DFT results

Crystal & Space group & Case & Method & Remark & Result \\
\hline
hexagonal AuV$_4$AsN$_2$ & P$\bar{6}$m2 & - & DFT-HSE06 & - & D(E) averaged from about 0.2 eV below to about 0.2 eV above E$_F$ 0.552 states/eV per atom \\
(010)-oriented monoclinic Al$_3$CoTi$_4$ surface & Cm & thickness t = 4.5 Å & r2SCAN+rVV10 & - & D(E) averaged from about 0.2 eV below to about 0.2 eV above E$_F$ 0.531 states/eV per atom; spin polarisation in the vicinity of the Fermi level 24.10 %; maximum local spin moment 1.724 μ_B \\
RhCo2Al3 & P4/mmm & (110) surface, 6.1 Å film & DFT-HSE06 & - & D(E) averaged from about 0.2 eV below to about 0.2 eV above E$_F$ 0.197 states/eV per atom; spin polarisation in the vicinity of the Fermi level 25.08 % \\
InAu$_4$Sc$_2$Mg & - & film, in (11$\bar{2}$0) orientation,, ~12 Å slab cut parallel to {110} of the cubic parent structure, with Ga occupying the outermost In sites & optPBE-vdW & - & D(E) averaged from about 0.2 eV below to about 0.2 eV above E$_F$ 0.554 states/eV per atom \\
(001)-oriented tetragonal SnTaTi surface & I4/mmm & thickness t = 21.9 Å & rVV10 & - & D(E) averaged from about 0.2 eV below to about 0.2 eV above E$_F$ 0.646 states/eV per atom \\
(100)-oriented orthorhombic Ge$_5$Si$_3$C$_2$ surface & Imm2 & thickness t = 5.4 Å & DFT-r2SCAN & doubtful: the cells may differ in a second way, such as a distortion that only some of them made, so their differences needn't come from the stated change & D(E) averaged from about 0.2 eV below to about 0.2 eV above E$_F$ 0.326 states/eV per atom \\
monoclinic PtNbS$_2$Se$_2$ & Pm & nanosheet, 5L & rVV10 & - & D(E) averaged from about 0.2 eV below to about 0.2 eV above E$_F$ 0.561 states/eV per atom \\
(101)-oriented tetragonal AuPd$_4$Nb$_5$ surface & P4/mmm & thickness t = 11.1 Å & DFT-PBEsol & - & D(E) averaged from about 0.2 eV below to about 0.2 eV above E$_F$ 0.949 states/eV per atom \\
Sc2In2S & R-3m & - & r2SCAN+SOC & - & D(E) averaged from about 0.2 eV below to about 0.2 eV above E$_F$ 0.604 states/eV per atom \\
hexagonal GaZr$_4$PN$_2$ & P$\bar{6}$m2 & - & DFT-PBEsol & - & D(E) averaged from about 0.2 eV below to about 0.2 eV above E$_F$ 0.291 states/eV per atom; shear modulus (VRH average) 106.5 GPa; E$_{VRH}$ 264.2 GPa; elastic stiffness c11 290.5 GPa; elastic stiffness c12 101.7 GPa; elastic stiffness c13 112.3 GPa \\
Ba2Pt6AlP & R-3m & (11-20) surface, 13.1 Å film & r2SCAN+SOC & - & D(E) averaged from about 0.2 eV below to about 0.2 eV above E$_F$ 0.453 states/eV per atom \\
(100)-oriented tetragonal Cu$_2$LaP$_2$ surface & P4/nmm & thickness t = 6.3 Å & DFT-HSE06 & - & D(E) averaged from about 0.2 eV below to about 0.2 eV above E$_F$ 0.288 states/eV per atom \\
(100)-oriented orthorhombic SnZr$_3$N surface & Cmcm & thickness t = 3.4 Å & DFT-PBEsol & - & D(E) averaged from about 0.2 eV below to about 0.2 eV above E$_F$ 0.963 states/eV per atom \\
LaYSeS & R3m & (11-20) surface, 8.0 Å film & mBEEF & - & D(E) averaged from about 0.2 eV below to about 0.2 eV above E$_F$ 0.654 states/eV per atom \\
(001)-oriented orthorhombic AlNi$_6$Ti$_5$ surface & Immm & thickness t = 12.0 Å & DFT-r2SCAN & - & D(E) averaged from about 0.2 eV below to about 0.2 eV above E$_F$ 1.126 states/eV per atom \\
ScTiCu4Al2 & I41/amd & (110) surface, 4.3 Å film & DFT-r2SCAN & - & D(E) averaged from about 0.2 eV below to about 0.2 eV above E$_F$ 0.775 states/eV per atom \\
tetragonal Al$_4$NiRh$_5$ & P4/mmm & - & DFT-HSE06 & - & D(E) averaged from about 0.2 eV below to about 0.2 eV above E$_F$ 0.214 states/eV per atom; spin polarisation in the vicinity of the Fermi level -40.42 %; maximum local spin moment 1.248 μ_B \\
tetragonal Mg$_3$Sr$_4$ & I4/mmm & - & vdW-DF3-opt2 & - & D(E) averaged from about 0.2 eV below to about 0.2 eV above E$_F$ 0.903 states/eV per atom \\
(10$\bar{1}$0)-oriented rhombohedral InRh$_2$Ba surface & R$\bar{3}$m & thickness t = 8.0 Å & optB88-vdW & - & D(E) averaged from about 0.2 eV below to about 0.2 eV above E$_F$ 0.802 states/eV per atom \\
(001)-oriented orthorhombic InMgSr$_3$ surface & Cmcm & thickness t = 8.7 Å & HISS & doubtful & D(E) averaged from about 0.2 eV below to about 0.2 eV above E$_F$ 0.677 states/eV per atom \\
(010)-oriented orthorhombic Rh$_3$V$_2$ surface & Immm & thickness t = 3.6 Å & DFT-HSE06 & - & D(E) averaged from about 0.2 eV below to about 0.2 eV above E$_F$ 0.507 states/eV per atom \\
(010)-oriented orthorhombic CoSe$_2$ surface & - & thickness t = 8.6 Å & BEEF-vdW & - & D(E) averaged from about 0.2 eV below to about 0.2 eV above E$_F$ 0.759 states/eV per atom \\
Sn$_2$ZnPdSr & - & film, in (100) orientation,, thickness t ≈ 9 Å (ordered-cell indices), Au substitution at the outermost Pd sites & DFT (LDA) & - & D(E) averaged from about 0.2 eV below to about 0.2 eV above E$_F$ 0.464 states/eV per atom \\
(100)-oriented monoclinic SnNb$_2$Hf surface & P2$_1$/m & thickness t = 4.2 Å & DFT-PBEsol & - & D(E) averaged from about 0.2 eV below to about 0.2 eV above E$_F$ 1.306 states/eV per atom \\
Au4Ag5In & - & (100) film, about 7 Å thick (on the ordered crystal's own axes), with Pt for the outermost Ag & DFT-r2SCAN & doubtful & D(E) averaged from about 0.2 eV below to about 0.2 eV above E$_F$ 0.248 states/eV per atom \\
(110)-oriented tetragonal AuMoZr$_2$ surface & P4/mmm & thickness t = 7.2 Å & SCAN+rVV10 & - & D(E) averaged from about 0.2 eV below to about 0.2 eV above E$_F$ 0.959 states/eV per atom \\
(11$\bar{2}$0)-oriented hexagonal InPdPtLa surface & P$\bar{6}$m2 & thickness t = 11.5 Å & optB88-vdW & doubtful & D(E) averaged from about 0.2 eV below to about 0.2 eV above E$_F$ 0.499 states/eV per atom \\
CaIr2B2 & - & (010) film, about 9 Å thick, with Gd for the outermost Ca & DFT-r2SCAN & - & D(E) averaged from about 0.2 eV below to about 0.2 eV above E$_F$ 0.322 states/eV per atom; spin polarisation in the vicinity of the Fermi level 0.59 %; maximum local spin moment 7.070 μ_B \\
trigonal Zn$_2$BaSb$_2$ & P$\bar{3}$m1 & - & DFT-r2SCAN & - & D(E) averaged from about 0.2 eV below to about 0.2 eV above E$_F$ 0.036 states/eV per atom \\
(010)-oriented orthorhombic CuV$_5$ surface & Cmmm & thickness t = 18.0 Å & DFT-HSE06 & - & D(E) averaged from about 0.2 eV below to about 0.2 eV above E$_F$ 0.968 states/eV per atom \\
(11$\bar{2}$0)-oriented trigonal Ta$_2$N surface & P$\bar{3}$1m & thickness t = 5.3 Å & N12 & - & D(E) averaged from about 0.2 eV below to about 0.2 eV above E$_F$ 0.944 states/eV per atom \\
(100)-oriented tetragonal Ni$_4$Pt$_4$Fe surface & I4/mmm & thickness t = 7.8 Å & DFT-HSE06 & doubtful: the cells may be in different spin or electronic states, so their differences needn't come from the stated change & D(E) averaged from about 0.2 eV below to about 0.2 eV above E$_F$ 0.230 states/eV per atom; spin polarisation in the vicinity of the Fermi level -24.18 %; maximum local spin moment 3.540 μ_B \\